r2SCAN gives monoclinic (P21/c) ZrO2 with Ba on 3.12% of the cation sites and Nb on 6.25% of the cation sites (stress-free, one quasi-random Zr29Nb2BaO64 cell) an average clamped static dielectric constant of 22.2, a lowest principal low-frequency permittivity at constant strain, electronic plus ionic of 17.6, an intermediate principal static dielectric constant (strain-clamped) of 23.7 and a largest principal low-frequency dielectric constant, clamped (fixed strain) of 25.2.

PBEsol predicts that Ga-Ta co-doped m-ZrO2 (P21/c), 6.25 cat% Ga and 6.25 cat% Ta (fully relaxed, single Zr28Ga2Ta2O64 SQS) has an average clamped static dielectric constant of 21.1, a lowest principal low-frequency permittivity at constant strain, electronic plus ionic of 17.4, an intermediate principal static dielectric constant (strain-clamped) of 22.1 and a largest principal low-frequency dielectric constant, clamped (fixed strain) of 23.9.